DFT results

Within PBE, a neutral missing Se atom (v$_{\mathrm{Se}}$) in a sheet of Sn$_{2}$SeS$_{3}$ (36-atom host supercell) (remark: doubtful: the cell's symmetry or starting geometry may have kept it from a lower structure) is found to have a work function of 4.9 eV.
Within PBEsol, a (001)-oriented Ta$_{2}$NbGe$_{6}$ surface (C222) (thickness t = 20.2 Å) is found to have a work function of 4.4 eV.